Computed values

compound & case & theory & remark & result \\
\hline
α-cristobalite SiO2(101) surface with a single-silanol density of 4.9 nm⁻² & reaction O-SiMe3* + NH2 → O-SiMe2(CH2)* + NH3 (hydrogen abstraction by a radical; following O-H* + SiMe3(NMe2) → O-SiMe3* + HNMe2; the grafted Si is bonded to one O of the surface), 1.63 nm² surface cell & transition-state theory on ωB97M-V//r2SCAN+rVV10 & not checked against measurements; depends on whether the radical takes a hydrogen bond & log₁₀ of the rate of crossing the barrier from the gas, per free site, in s⁻¹, at p = 1 Torr and T = 100 °C -1.9; log₁₀ of the rate of crossing the barrier from the gas, per free site, in s⁻¹, at p = 1 Torr and T = 200 °C -0.8; log₁₀ of the rate of crossing the barrier from the gas, per free site, in s⁻¹, at p = 1 Torr and T = 300 °C -0.1; log₁₀ of the rate of crossing the barrier from the gas, per free site, in s⁻¹, at p = 1 Torr and T = 400 °C 0.5; base-10 logarithm of the rate constant (s⁻¹) at 100 °C, with the adsorbed state as the initial state 3.7; base-10 logarithm of the rate constant (s⁻¹) at 200 °C, with the adsorbed state as the initial state 5.7 \\
2×1-reconstructed Si(001) with unrebonded SB steps, otherwise H-terminated & reaction Si2H6(g) → Si2H5* + H* (dissociative adsorption) at two neighbouring atoms of a step's edge (bare Si and bare Si), 4.73 nm² surface cell & transition-state theory on r2SCAN+rVV10 & this method missed its lab check on barriers; a spin crossing wasn't calculated; its electronic state is in doubt & log₁₀ of the rate of crossing the barrier from the gas, per free site, in s⁻¹, at p = 1 Torr and T = 400 °C 2.9; log₁₀ of the rate of crossing the barrier from the gas, per free site, in s⁻¹, at p = 1 Torr and T = 600 °C 2.8; log₁₀ of the rate of crossing the barrier from the gas, per free site, in s⁻¹, at p = 1 Torr and T = 800 °C 2.7; log₁₀ of the rate of crossing the barrier from the gas, per free site, in s⁻¹, at p = 1 Torr and T = 1000 °C 2.7; base-10 logarithm of the rate constant (s⁻¹) at 400 °C, with the adsorbed state as the initial state 10.8; base-10 logarithm of the rate constant (s⁻¹) at 600 °C, with the adsorbed state as the initial state 11.1 \\
2×1-reconstructed Si(001), otherwise H-terminated & reaction GeCl4(g) → GeCl3* + Cl* (dissociative adsorption) at neighbouring atoms of two dimers in one row (bare Ge and bare Ge), 2.36 nm² surface cell & transition-state theory on r2SCAN+rVV10 & this method missed its lab check on barriers; a lower path may exist & log₁₀ of the rate of crossing the barrier from the gas, per free site, in s⁻¹, at p = 1 Torr and T = 400 °C 2.6; log₁₀ of the rate of crossing the barrier from the gas, per free site, in s⁻¹, at p = 1 Torr and T = 600 °C 2.5; log₁₀ of the rate of crossing the barrier from the gas, per free site, in s⁻¹, at p = 1 Torr and T = 800 °C 2.5; log₁₀ of the rate of crossing the barrier from the gas, per free site, in s⁻¹, at p = 1 Torr and T = 1000 °C 2.5; base-10 logarithm of the rate constant (s⁻¹) at 400 °C, with the adsorbed state as the initial state 11.1; base-10 logarithm of the rate constant (s⁻¹) at 600 °C, with the adsorbed state as the initial state 11.4 \\
otherwise H-covered Ge(110) & reaction PH3(g) → PH2* + H* (dissociative adsorption) at two bonded surface atoms (bare Ge and bare Ge), 1.36 nm² cell & transition-state theory on HSE06-D3(BJ)//r2SCAN+rVV10 with a CCSD(T) cluster correction & r2SCAN+rVV10 missed its lab check on barriers & log₁₀ of the rate of crossing the barrier from the gas, per free site, in s⁻¹, at p = 1 Torr and T = 300 °C 0.7; log₁₀ of the rate of crossing the barrier from the gas, per free site, in s⁻¹, at p = 1 Torr and T = 400 °C 0.9; log₁₀ of the rate of crossing the barrier from the gas, per free site, in s⁻¹, at p = 1 Torr and T = 500 °C 1.1; base-10 logarithm of the rate constant (s⁻¹) at 300 °C, with the adsorbed state as the initial state 3.8; base-10 logarithm of the rate constant (s⁻¹) at 400 °C, with the adsorbed state as the initial state 5.1; base-10 logarithm of the rate constant (s⁻¹) at 500 °C, with the adsorbed state as the initial state 6.0 \\